First-principles data

## monoclinic HfO2 (space group P21/c), Lu on Hf's site next to Nb on Hf's site, charge -1, spin 1/2, about C1 symmetry, nucleus: Nb with 7 O at 2.00 to 2.27 Å, part of the defect and with the most spin
r2SCAN on HSE06 geometries results
remark: transition-metal guests' couplings missed their lab check; the orbital term is left out, and may be large; in a test radical the isotropic part was over 25% off the all-electron value
axial ⁹³Nb hyperfine coupling b (A∥ = a + 2b): 83.1 MHz